First-principles data

GaHf₆Sb₂ (P6̄2m, #189) / r2SCAN / E_f -0.57 eV per atom
AgPt₃Ti₈ (P4/mmm, #123) / r2SCAN / Ti 3d PDOS per atom integrated over occupied states 2.9 / occupied Ti 3d band centre relative to EF -1.66 eV / Pt 5d PDOS per atom integrated over occupied states 8.9 / occupied Pt 5d band centre relative to EF -4.37 eV / Ag 4d PDOS per atom integrated over occupied states 9.7 / occupied Ag 4d band centre relative to EF -5.38 eV
AlCu₃Te₄ (I4̄2m, #121) / r²SCAN+rVV10 / elastic stiffness constant C11 69.9 GPa / elastic stiffness constant C12 57.7 GPa / elastic stiffness constant C13 55.8 GPa / elastic stiffness constant C33 76.9 GPa / elastic stiffness constant C44 21.0 GPa / elastic stiffness constant C66 20.1 GPa
GaMn₆CaGe₅ (P6̄m2, #187) / r2SCAN / average volume per atom 15.7 Å^3/atom